DFT results

| Formula | Symmetry | Functional | Minimum optical phonon frequency ω_min at the Γ point (imaginary modes negative) [cm-1] |
|---|---|---|---|
| monoclinic CuZnInSe3 | Cm | MACE-MPA-0 (machine-learned potential) | 43.81 |
| Co7Ag | Fmm2 | EAM (force field) | 99.47 |
| rhombohedral CdHg3Zn3Se7 | R3m | Stillinger-Weber (force field) | 20.73 |
| monoclinic ordered Sn0.2Si0.8C | Cm | PET-OMat-S (machine-learned potential) | 156.1 |
| monoclinic C3H9ISn | P2_1/m | r2SCAN+D3(BJ) | 25.48 |
| hexagonal Ti4CdC3 | P6_3/mmc | PET-OMAD-S (machine-learned potential) | 38.77 |
| tetragonal Pt4CuZn3 | I4/mmm | PET-OMat-S (machine-learned potential) | 73.58 |
| K2UO4 | Cmmm | MACE-MPA-0 (machine-learned potential) | 61.01 |